DFT results

Formula; Space group; Functional; Result
silver bismuth sulfide Ag3BiS3; R3c, No. 161; HSE; calculated smallest direct gap 2.11 eV
thallium barium mercury fluoride Tl2BaHgF6; R-3, No. 148; r2SCANh; "calculated smallest direct gap 4.42 eV; density 6.95 g/cm^3"